r2SCAN+U predicts that Cu2TiF8 (P-1) has a magnetic moment of 0.00 μB/atom.

r2SCAN predicts that ZnMn3 (P4/mmm) has a magnetic moment of 0.97 μB/atom.

r2SCAN+rVV10 predicts that Tl4Nb2S11 (C2) has a magnetic moment of 0.00 μB/atom.

r2SCAN+rVV10 gives Ga4Ba5Se10 (Fmm2) a magnetic moment of 0.00 μB/atom.

HSE06 gives Sr4SeS3 (Pm-3m) a magnetic moment of 0.00 μB/atom.

PBE gives pyrite-type CdS2 (Pa-3) a magnetic moment of 0.00 μB/atom.

PBE gives VPdIn (P63/mmc) a magnetic moment of 0.00 μB/atom.

r2SCAN gives Sr2RaTeO6 (R3) a magnetic moment of 0.00 μB/atom.

r2SCAN predicts that Al4NiFe4W (Pmmn) has a magnetic moment of 0.00 μB/atom.

r2SCAN predicts that VCuRbS4 (I-4) has a magnetic moment of 0.06 μB/atom.

r2SCAN+U predicts that double perovskite RuCoY2O6 has a magnetic moment of 0.00 μB/atom.

r2SCAN+U gives Ra2MnSiO6 (P21) a magnetic moment of 0.00 μB/atom.

r2SCAN+U predicts that Re2CoSr4O12 (R-3m) has a magnetic moment of 0.00 μB/atom.

r2SCAN+U predicts that V2F5 (C2/c) has a magnetic moment of 0.71 μB/atom.

PBE predicts that Na7Zn2Te (R3m) has a magnetic moment of 0.00 μB/atom.

r2SCAN+rVV10 predicts that RbSnF3 (R-3) has a magnetic moment of 0.00 μB/atom.